Simulation summary

Crystal, Symmetry, Case, Theory, Remark, Result
ZrF2 + F channel of gas-phase ZrF3 dissociation, -, -, PBE0-D3(BJ)//ωB97X-D3(BJ), not checked against measurements; a ground state's spin is unsure, bond dissociation energy D_0 6.77 eV
8-formula-unit anatase TiO2 supercell with 4 Te substituted for Ti, -, "one SQS realization, zero-stress geometry, s.g. P1, axes in the parent anatase setting with a ≤ b", PBEsol on r2SCAN+rVV10 geometries, not checked against measurements; the anatase cell is partly reconstructed; functionals give different forms of the anatase cell, "mean Born effective charge Z*aa of O -2.73 e; avg. O Born effective charge (BEC, bb component) -2.45 e; mean cc component of the Born effective charge tensor of O -2.70 e"
AlH(acetylacetonate) adsorbed on Al/Co-terminated CoAl(110), -, acac: acetylacetonate, r2SCAN+rVV10//rev-vdW-DF2, the same calculation in rev-vdW-DF2 missed its lab check; the slab's lower magnetic state isn't used, "formation energy relative to Al(s), CH4(g), H2O(g) and H2(g) 1.69 eV"
interstitial hydrogen near the interface between amorphous SiO2 and amorphous InGaZnO4 in model 2, -, "4.0 Å from interface 2 in a-SiO2, bonded to 1 O for q = +1 and to 1 Si for q = -1", TASK, one site in one model; a metastable level in HSE06; the same calculation in HSE06 missed its lab check, thermodynamic transition level ε(0/-1) relative to the valence band maximum of amorphous InGaZnO4 1.98 eV
the gas-phase dissociation GaH(PH3)⁻ → Ga(PH3)⁻ + H, -, -, ωB97M-V//ωB97X-D3(BJ), not checked against measurements, ΔE of dissociation at 0 K 2.69 eV
near-interface Si dangling bond with one Ge and two Si back-bonds under HfO2/SiO2 on Si-strained Si0.75Ge0.25(001), -, "0.4 Å into the Si0.75Ge0.25 from interface 1, the upper (001) face of Si0.75Ge0.25 against SiO2, total charge +1, reaction: Si-H + H on an anion → bare Si + H2", r²SCAN, one path at one site in one model; the same calculation in HSE06 missed its lab check, reverse barrier 0.95 eV
"In-Ga-Zn oxide (amorphous, 10:1:1 metal atomic ratio)", -, "In atom (bonded to 5 O; to 6 O without the defect; 2.45 Å from the defect) at an O vacancy (charge +2; the missing O was bonded to 3 In and 1 Zn; nearest metals In at 2.5 Å, In at 2.5 Å, In at 2.6 Å, Zn at 2.7 Å and In at 3.3 Å)", r²SCAN, "such values missed their lab check, which had only other elements; a learned potential made the glass", C_Q (e²qQ/h) of ¹¹⁵In 280 MHz; asymmetry parameter η of the electric field gradient tensor 0.27
wurtzite Al0.75Sc0.25N doped with 8.33% B on the cation sites, -, "(0001) layer biaxially strained by +1%, one Al32Sc12B4N48 quasirandom cell, no configurational averaging", r²SCAN, not checked against measurements, lattice constant a 3.242 angstrom; c 4.919 angstrom
aqueous half-reaction [MoO(OH)4]⁻ + H2O + H⁺ + e⁻ ⇌ [Mo(OH)5(H2O)]⁻, -, -, PBE0-D3(BJ)/SMD//B3LYP-D4 with no outer waters, the same calculation in ωB97M-V/SMD missed its lab check; the method's mean absolute error on like measurements is 0.38 V, standard-state reduction potential referenced to SHE -0.95 V
AlCl3 adsorbed on Al/Rh-terminated RhAl(110), -, -, r2SCAN+rVV10//rev-vdW-DF2, the same calculation in rev-vdW-DF2 missed its lab check, "adsorption energy (negative values indicate binding) -2.15 eV; E_form (ref. Al(s), HCl(g), H2(g)) -5.27 eV"
gas-phase reaction TeHCl → Te + HCl, -, -, CCSD(T)//PBE0-D3(BJ), not checked against measurements; spin-orbit coupling is treated only roughly, ΔH_298K for the reaction 83.4 kJ/mol
gas-phase EI fragmentation pathway AlCl(OH) + e⁻ → Al(OH) + Cl⁺ + 2e⁻, -, -, PBE0-D3(BJ)//ωB97X-D3(BJ), not checked against measurements, thermochemical threshold at 0 K 16.07 eV
BH2⁺ + I + 2e⁻ channel in electron ionization of gaseous BH2I, -, -, B2GP-PLYP-D3(BJ)//ωB97X-D3(BJ), not checked against measurements, thermochemical threshold at 0 K 11.83 eV
hydrolytic Si–N scission by the acid H3O⁺(aq) in a Si(OH)3-NH2 cluster representing silicon nitride, -, "1 further explicit water, etchant at 1 mol/L, associative path", DLPNO-CCSD(T)/CBS//B3LYP-D4 plus ωB97M-V/SMD solvation, "this method missed its lab check; with so few waters the separated reactants lie too high, so the etchant seems too reactive; ωB97M-V's Si-N barriers are far below those from measured etch rates", "free energy of activation ΔG_act (25 °C, max. rise from reactants or any prior minimum) 39.6 kJ/mol; log10 of the pseudo-first-order Eyring rate constant per bond in s⁻¹ at 25 °C and 1 mol/L etchant 5.9"
0°-aligned H-MoTe2 homobilayer with the top layer's anions over the bottom layer's cations (AbA BcB), -, "0.5 GPa out-of-plane compression, bottom-to-top site notation, anions capitalized", HSE06 on r2SCAN+rVV10 geometries, not checked against measurements, VBM energy at K with the top-side vacuum level set to zero -5.209 eV; layer 1 character of the valence-band maximum (bottom layer = 1) 1 %; layer 2 character of the valence-band maximum (bottom layer = 1) 99 %; conduction band minimum at K relative to the top vacuum level -3.756 eV; contribution of layer 1 from the bottom to the conduction band minimum 100 %; contribution of layer 2 from the bottom to the conduction band minimum 0.00 %
amorphous SiO2 with an OH coverage of 4.1 nm⁻², -, "etch step (*O)SiF3 + HCl(g) → *OH + SiClF3(g) (HCl breaking the last Si-O back bond; once the site has reacted with 1 HF), starting geometry around one Si atom: Si-F bonds of 1.56, 1.57 and 1.57 Å, Si-O bond of 1.59 Å, in a cell of 1.45 nm²", transition-state theory on RPBE//r2SCAN+rVV10, "r2SCAN+rVV10 missed its lab check on barriers; one patch of a glass that a learned potential made; one site of one small amorphous model; the surface is metastable, as it has a lower form", "lg(r/s⁻¹) per free surface site at 25 °C, starting from the gas at a pressure of 1 Torr -22.4; lg(r/s⁻¹) per free surface site at 250 °C, starting from the gas at a pressure of 1 Torr -12.0; lg(r/s⁻¹) per free surface site at 600 °C, starting from the gas at a pressure of 1 Torr -6.3"
zinc-blende SiGe, F-43m, "interstitial Co, an ordered alloy, in the lowest form on its migration path", GGA-PBEsol, a rival form or path lies close; not checked against measurements, "relaxation volume for q = +1, EF at the VBM 2.3 Å^3; relaxation volume ΔV_rel of the +1 charge state, Fermi energy at the conduction band edge -0.8 Å^3"
the reaction Al(C2H5)3Cl* → Al(C2H5)3* + Cl* on Al/Sc-terminated Al3Sc(111), -, -, RPBE//rev-vdW-DF2, this method puts whole depositions too far uphill, ΔEr (each adsorbed species calculated separately) -0.20 eV
the reaction CH2NC* → CH2* + CN* on Si-terminated CoSi2(111), -, -, harmonic transition-state theory on r2SCAN+rVV10//rev-vdW-DF2, the same calculation in rev-vdW-DF2 missed its lab check on barriers, "base-10 logarithm of the forward reaction rate constant in s⁻¹ at 200 °C 2.9; base-10 logarithm of the forward reaction rate constant in s⁻¹ at 300 °C 4.8; base-10 logarithm of the forward reaction rate constant in s⁻¹ at 400 °C 6.1; log10 of the site-normalized backward rate constant in s⁻¹ at unit coverages, 300 °C 1.0"
a-C:H network whose H atomic fraction is 36% (represented by C96H54), -, "one Xe atom, bottleneck of a single cell, C24 ring, center 1.79 Å from nearest unperturbed host atom, min. contact Xe–H 2.27 Å", r2SCAN+rVV10, the glass is a bond-switching model, "hop length d over the migration barrier 4.7 angstrom; max. net displacement of a matrix atom in the diffusion jump 0.7 angstrom; migration energy Em for that individual jump from its shallower side, computed with coarser settings 2.02 eV; hopping barrier for that one jump from its deeper minimum, using coarser settings 3.35 eV"
the gas-phase dissociation Mo(cod)(CO)2 → Mo(CO)2 + cod, -, "cod: 1,5-cyclooctadiene", PBE0-D3(BJ)//ωB97X-D3(BJ), not checked against measurements; a ground state's spin is unsure, bond dissociation energy D_0 2.99 eV
"hydroxylated ZrO2(-111) in the monoclinic phase, with 4.5 bridging OH/nm²", -, "full inhibitor layer of pyridine (bound by pyridine → pyridine*), 1.33 nm² supercell, coverage of 3.8 molecules/nm²", r2SCAN+rVV10, this layer may not form, slab HOMO energy vs. vacuum -4.29 eV; lowest unoccupied level of the slab relative to vacuum -1.30 eV
regular Si-O bonding site near the all-amorphous interface of HfO2 on SiO2, -, "1.3 Å into the amorphous SiO2 from interface 1, total charge 0, reaction: Si-O + a free H atom → Si• + H-O", RPBE + transition-state theory with a kT/h prefactor, "one path at one site in one model; the bonds that change differ from those named; the path may cross electronic states; an end point may not be fully relaxed; more than one step, with one saddle converged; not checked against measurements", "log10 kf (kf in s⁻¹, ZPE-corrected) at 125 °C -8.9; log10 kf (kf in s⁻¹, ZPE-corrected) at 400 °C 0.3"
4H-silicon carbide, -, "tantalum atom occupying a carbon lattice site (Ta(C)), 4H crystal, defect of charge +1, Ta sitting off the k-type C lattice site, carrier-phonon scattering omitted, orientation-averaged", HSE06 (partly with r2SCAN force constants) + T-matrix and Boltzmann transport, "the same calculation in r2SCAN missed its lab check on dopants that give free carriers; the defect's scattering is probably a little low; from a small supercell, whose images affect the defect strongly", lattice contribution to the thermal conductivity at room temperature with 1 × 10¹⁷ defects per cm³ 462 W/m·K; lattice thermal conductivity at room temperature for a defect concentration of 1 × 10¹⁸ cm⁻³ 411 W/m·K; lattice thermal conductivity (LTC) with 1 × 10^19 defects/cm^3 at room temperature 273 W/m·K; lattice contribution to the thermal conductivity at room temperature with 1 × 10²⁰ defects per cm³ 104 W/m·K
the gas-phase dissociation B(OMe)3 → B(OMe)2 + OCH3, -, -, r2SCAN-D4//ωB97X-D3(BJ), not checked against measurements, bond dissociation energy D_0 5.40 eV
zinc-blende gallium(III) arsenide, -, "nitrogen atom occupying an arsenic lattice site (N(As)), charge 0, atom: Ga with 1 N at 2.07 Å and 3 As at 2.50 to 2.51 Å, 2.1 Å from the defect", PBEsol ΔSCF on r2SCAN geometries, "such values missed their lab check, which had only other elements; one k-point can split like atoms by about 0.3 eV", Ga 2p core-level shift relative to the perfect crystal 0.25 eV
gaseous GaMe2(OSiMe3), -, name: dimethyl(trimethylsiloxo)gallium, binary-encounter-Bethe (BEB) theory on Hartree-Fock orbitals with an ωB97M-V threshold, not checked against measurements, Maxwell-averaged electron ionisation rate coefficient ⟨σv⟩ at Te = 2 eV 3.5e-16 m³/s; Maxwell-averaged electron ionisation rate coefficient ⟨σv⟩ at Te = 3 eV 3.3e-15 m³/s; Maxwell-averaged electron ionisation rate coefficient ⟨σv⟩ at Te = 5 eV 2.4e-14 m³/s; Maxwell-averaged electron ionisation rate coefficient ⟨σv⟩ at Te = 10 eV 1.4e-13 m³/s
clean Si(100)-p(2×2) surface with asymmetric dimers, -, "Si atom (bonded to 4 I) of intact adsorbed SiI4, surface concentration Γ = 0.85 nm⁻²", PBEsol ΔSCF on r2SCAN+rVV10 geometries, "its lab check passed, but had no case like this; at best metastable, as a reacted form is lower; less sure, as electrons probably drifted into a level that the hole pulls down", Si 2p3/2 XPS peak position on a binding-energy scale zeroed at the adsorbate-free surface's vacuum level and calibrated with one measured line 106.74 eV; XPS chemical shift of Si 2p3/2 from the substrate component 2.40 eV
N penetration into Al-terminated θ-CuAl2(001), -, "1.4 N nm⁻², initial state: lowest-energy site ≤ 2.15 Å deep, final state: lowest-energy site 2.15–5 Å deep", BEEF-vdW + harmonic transition-state theory on rescaled rev-vdW-DF2 geometries and vibrations, not checked against measurements, base-10 logarithm of the rate constant in s⁻¹ at 200 °C 5.0; base-10 logarithm of the rate constant in s⁻¹ at 300 °C 6.4; base-10 logarithm of the rate constant in s⁻¹ at 400 °C 7.4
rutile stannic oxide, P42/mnm, "gallium atom occupying a tin lattice site (Ga(Sn)), charge +1, spin 1, about C2v symmetry, nucleus: Ga with 6 O at 1.90 to 2.21 Å, part of the defect, 2.21 Å from the atom with the most spin", PBEsol on HSE06 geometries, not a gapped ground state in this method, CQ(⁶⁹Ga) 21.2 MHz; ∫(ρ↑ − ρ↓) dV over the atom's Voronoi cell -0.010 electrons
"freestanding Hf0.5Zr0.5O2 membrane with (111) faces and 6 cation layers, derived from the polar oIII polymorph (Pca2_1)", -, "polar c axis, layer-by-layer Hf/Zr ordering, no adsorbates", LDA on r2SCAN+rVV10 geometries, not checked against measurements; includes the effect of the field from its faces' net charge, slab energy in excess of the bulk crystal divided by the total area of both surfaces 1.620 J/m2; energy with respect to the bulk monoclinic (P21/c) phase 425.8 meV per cation
"Si2H6 adsorbed on the Si-precovered (2.6 nm⁻²), Ni/Si-terminated (111) surface of NiSi", -, A = 1.16 nm², rev-vdW-DF2, this method missed its lab check on clean surfaces, adsorption energy (negative values indicate binding) -0.39 eV